* gaseous TeMe(NHMe), name: methyl(methylamido)tellurium: G0W0@ωB97X-D3(BJ)//ωB97X-D3(BJ) (remark: not checked against measurements) binding energy of occupied level 8 (counted from the highest, with levels of like energy grouped) 16.0 eV, binding energy of occupied level 9 (counted from the highest, with levels of like energy grouped) 18.6 eV, binding energy of occupied level 10 (counted from the highest, with levels of like energy grouped) 21.8 eV, binding energy of occupied level 11 (counted from the highest, with levels of like energy grouped) 22.9 eV, binding energy of occupied level 12 (counted from the highest, with levels of like energy grouped) 27.2 eV